DFT results

| Formula | System | Functional | Remark | O K-edge absorption onset shift relative to the same atom without the defect [eV] | Shift of the intensity-weighted mean energy of the O K-edge absorption vs. the same atom with the defect absent [eV] |
|---|---|---|---|---|---|
| amorphous InGaZnO4 quenched at 270 K/ps | O atom (neighbours Ga at 1.87 Å (which has 5 O), In at 2.05 Å (5 O), In at 2.14 Å (6 O); 1.94 Å from the defect) at an O vacancy (charge +2; the missing O was bonded to 3 In; nearest metals In at 2.3 Å, In at 2.5 Å, In at 2.7 Å, In at 3.2 Å and Ga at 3.5 Å) | r2SCAN with a full core hole | such values missed their lab check; a learned potential made the glass | -1.40 | 0.23 |